Calculated properties

cubic Al12 Ta1 [Im-3] by PBE => computed bandgap energy 0.0 eV